monoclinic ordered CdBr0.75Cl1.25 [Pm] by DFT-LDA (remark: doubtful) => orientationally averaged effective hole mass (harmonic average) 1.147 mₑ
half-Heusler sodium zinc antimonide [F-43m] by r²SCAN+D3(BJ) => orientationally averaged effective hole mass (harmonic average) 0.093 mₑ
trigonal CdHgZn2Se4 [P3m1] by TASK => orientationally averaged effective hole mass (harmonic average) 0.349 mₑ
triclinic AlInGa4P4Sb2 [P1] by optB86b-vdW (remark: doubtful) => orientationally averaged effective hole mass (harmonic average) 0.145 mₑ
tetragonal Ag2ZnSnTe4 [I-4] by r2SCAN meta-GGA => orientationally averaged effective hole mass (harmonic average) 0.139 mₑ
hexagonal YTlSSe [P-6m2] by GLLB-SC => orientationally averaged effective hole mass (harmonic average) 0.360 mₑ
monoclinic Pb2Sn2HgSe5 [Cm] by DFT (PBEsol) (remark: doubtful: the gap is so narrow that the bands may be inverted) => orientationally averaged effective hole mass (harmonic average) 0.275 mₑ
monoclinic InSbS4 [P2/m] by optPBE-vdW (remark: doubtful: the gap is so narrow that the bands may be inverted) => orientationally averaged effective hole mass (harmonic average) 0.848 mₑ
triclinic Sn5PbO8 [P-1] by r²SCAN+rVV10 => orientationally averaged effective hole mass (harmonic average) 0.878 mₑ, maximum phonon frequency at Γ (simulation cell) 687.0 1/cm, formation energy referenced to the P21/c phases of Sn3O4 and Pb3O4 108.4 meV/atom
trigonal Zn8S3SeTe4 [P3m1] by EV93 => orientationally averaged effective hole mass (harmonic average) 0.321 mₑ
tetragonal Rb2AsOF5 [I4mm] by vdW-DF2 (remark: doubtful) => orientationally averaged effective hole mass (harmonic average) 3.818 mₑ
rhombohedral Pb4ZnS4Se [R3m] by r²SCAN+rVV10 => orientationally averaged effective hole mass (harmonic average) 0.228 mₑ
monoclinic Ca4TaSbN6 [C2] by HSEsol+SOC => orientationally averaged effective hole mass (harmonic average) 0.532 mₑ, arithmetic mean of the Voigt and Reuss shear moduli 51.04 GPa, Young's modulus (Voigt–Reuss–Hill average) 134.5 GPa, maximum phonon frequency at Γ (simulation cell) 795.3 1/cm, formation energy referenced to the C2/c phases of Ca2TaN3 and Ca2SbN3 33.48 meV/atom, ν_VRH 0.317
rhombohedral RbAgF2 [R-3m] by BEEF-vdW => orientationally averaged effective hole mass (harmonic average) 5.603 mₑ, arithmetic mean of the Voigt and Reuss shear moduli 3.26 GPa, Young's modulus (Voigt–Reuss–Hill average) 9.13 GPa, elastic modulus C11 16.50 GPa, elastic modulus C12 9.22 GPa
monoclinic NaBaAgSnTe2S2 [C2] by DFT (PBEsol) => orientationally averaged effective hole mass (harmonic average) 0.806 mₑ, maximum phonon frequency at Γ (simulation cell) 334.0 1/cm
trigonal Sn2BO3Br [P321] by mBEEF => orientationally averaged effective hole mass (harmonic average) 1.190 mₑ